[r2SCAN] rhombohedral SiClF₃ (trifluorochlorosilane) (R3m): density = 1.86 g/cm^3, formation energy with respect to competing phases = 21 meV atom⁻¹
[r2SCAN] cubic Ca₄Pd₇As₆ (Im3̄m): heat of formation = -0.84 eV per atom